Compound; Space group; Case; Functional; Result
ZrInSn2; P4/mmm; -; DFT-r2SCAN; "in-plane ρλ product 9.591 10⁻¹⁶ Ω m²; bulk resistivity × MFP, c direction 9.381 10⁻¹⁶ Ω m²"
ZrRuAuZn; I4̄m2, #119; -; DFT-r2SCAN; "in-plane ρλ product 35.93 10⁻¹⁶ Ω m²; bulk resistivity × MFP, c direction 6.198 10⁻¹⁶ Ω m²"
VPtAl₂; P4/mmm, #123; -; vdW-DF2; "in-plane ρλ product 12.34 10⁻¹⁶ Ω m²; bulk resistivity × MFP, c direction 11.77 10⁻¹⁶ Ω m²"
MgPt2Al; P4/mmm; -; r2SCAN+rVV10; "in-plane ρλ product 14.73 10⁻¹⁶ Ω m²; bulk resistivity × MFP, c direction 11.17 10⁻¹⁶ Ω m²"
V₂Cu₃Zn; P4/mmm, #123; -; DFT-PBEsol; "in-plane ρλ product 5.474 10⁻¹⁶ Ω m²; bulk resistivity × MFP, c direction 13.91 10⁻¹⁶ Ω m²; Poisson's ratio νH in the Hill approximation 0.349; longitudinal wave velocity of the polycrystalline aggregate 5.483 km/s; transverse sound velocity vt of the polycrystalline aggregate 2.639 km/s; θD^el 384.2 K"
Ti₂GaN; R3m, #160; -; DFT-r2SCAN; "in-plane ρλ product 13.24 10⁻¹⁶ Ω m²; bulk resistivity × MFP, c direction 19.30 10⁻¹⁶ Ω m²"
body-centered cubic tantalum; -; +1.2% strain applied along the [111] axis; MS-PBEl; "in-plane ρλ product 4.140 10⁻¹⁶ Ω m²; bulk resistivity × MFP, c direction 4.107 10⁻¹⁶ Ω m²; E_strain 1.246 meV per atom; σ_uniaxial (tensile > 0) 2.118 GPa"
ordered Ge₀.₅Si₀.₅NbSb; P4̄m2, #115; -; DFT-PBEsol; "in-plane ρλ product 41.27 10⁻¹⁶ Ω m²; bulk resistivity × MFP, c direction 51.99 10⁻¹⁶ Ω m²; Poisson's ratio νH in the Hill approximation 0.211; longitudinal wave velocity of the polycrystalline aggregate 5.881 km/s; transverse sound velocity vt of the polycrystalline aggregate 3.558 km/s; θD^el 444.6 K"
HfIrAu₂; P4/mmm, #123; -; DFT-r2SCAN; "in-plane ρλ product 10.27 10⁻¹⁶ Ω m²; bulk resistivity × MFP, c direction 28.16 10⁻¹⁶ Ω m²"
Ta₂GaC; R3m, #160; -; GAM; "in-plane ρλ product 9.603 10⁻¹⁶ Ω m²; bulk resistivity × MFP, c direction 43.68 10⁻¹⁶ Ω m²"
Sr₂CuZn; R3m, #160; -; DFT-r2SCAN; "in-plane ρλ product 15.13 10⁻¹⁶ Ω m²; bulk resistivity × MFP, c direction 18.15 10⁻¹⁶ Ω m²"
BaMg₂Cu; R3m, #160; fixed BaMg₂Au cell; DFT-PBEsol; "in-plane ρλ product 12.90 10⁻¹⁶ Ω m²; bulk resistivity × MFP, c direction 24.59 10⁻¹⁶ Ω m²"
EuGe2-type barium disilicide; -; biaxial ε∥ = +1.5%, (0001) plane; DFT-PBEsol; "in-plane ρλ product 16.81 10⁻¹⁶ Ω m²; bulk resistivity × MFP, c direction 25.95 10⁻¹⁶ Ω m²; E_strain 4.229 meV per atom; half-trace of the in-plane stress tensor (compression negative) 1.672 GPa"
Mg2Sc2Zr; I4/mmm; -; DFT-PBEsol; "in-plane ρλ product 12.38 10⁻¹⁶ Ω m²; bulk resistivity × MFP, c direction 27.66 10⁻¹⁶ Ω m²; Poisson's ratio νH in the Hill approximation 0.243; longitudinal wave velocity of the polycrystalline aggregate 5.476 km/s; transverse sound velocity vt of the polycrystalline aggregate 3.191 km/s; θD^el 371.9 K"
TiVC₂; R3̄m, #166; -; DFT-r2SCAN; "in-plane ρλ product 10.66 10⁻¹⁶ Ω m²; bulk resistivity × MFP, c direction 9.612 10⁻¹⁶ Ω m²"
CdScSe₂; R3̄m, #166; -; DFT-r2SCAN; "in-plane ρλ product 27.60 10⁻¹⁶ Ω m²; bulk resistivity × MFP, c direction 11.24 10⁻¹⁶ Ω m²"
body-centered tetragonal gallium; -; -; DFT-PBEsol; "in-plane ρλ product 5.613 10⁻¹⁶ Ω m²; bulk resistivity × MFP, c direction 5.110 10⁻¹⁶ Ω m²"
B2 ruthenium aluminide; -; -1.5% strain applied along the [111] axis; r2SCAN-L; "in-plane ρλ product 5.636 10⁻¹⁶ Ω m²; bulk resistivity × MFP, c direction 5.499 10⁻¹⁶ Ω m²; E_strain 3.258 meV per atom; σ_uniaxial (tensile > 0) -5.191 GPa"
Sc₂SbTe; R3̄m, #166; fixed Sc₂SbSe cell; DFT-PBEsol; "in-plane ρλ product 14.40 10⁻¹⁶ Ω m²; bulk resistivity × MFP, c direction 15.07 10⁻¹⁶ Ω m²"
Ca₂Rh₃P; R3̄m, #166; -; DFT-PBEsol; "in-plane ρλ product 17.09 10⁻¹⁶ Ω m²; bulk resistivity × MFP, c direction 12.02 10⁻¹⁶ Ω m²; Poisson's ratio νH in the Hill approximation 0.320; longitudinal wave velocity of the polycrystalline aggregate 5.478 km/s; transverse sound velocity vt of the polycrystalline aggregate 2.816 km/s; θD^el 369.9 K"
Sc₂RuCo; P4/mmm, #123; -; DFT-r2SCAN; "in-plane ρλ product 11.78 10⁻¹⁶ Ω m²; bulk resistivity × MFP, c direction 10.91 10⁻¹⁶ Ω m²"
ordered W₀.₅Mo₀.₅Pd₂; P4/mmm, #123; -; DFT-PBEsol; "in-plane ρλ product 5.509 10⁻¹⁶ Ω m²; bulk resistivity × MFP, c direction 10.23 10⁻¹⁶ Ω m²; Poisson's ratio νH in the Hill approximation 0.304; longitudinal wave velocity of the polycrystalline aggregate 5.354 km/s; transverse sound velocity vt of the polycrystalline aggregate 2.841 km/s; θD^el 386.0 K"
CaScTiPt2; I-4m2; -; DFT-PBEsol; "in-plane ρλ product 16.12 10⁻¹⁶ Ω m²; bulk resistivity × MFP, c direction 17.28 10⁻¹⁶ Ω m²; Poisson's ratio νH in the Hill approximation 0.373; longitudinal wave velocity of the polycrystalline aggregate 4.205 km/s; transverse sound velocity vt of the polycrystalline aggregate 1.895 km/s; θD^el 231.5 K"
TiNbMoSi; P4mm, #99; -; DFT-r2SCAN; "in-plane ρλ product 9.878 10⁻¹⁶ Ω m²; bulk resistivity × MFP, c direction 12.85 10⁻¹⁶ Ω m²"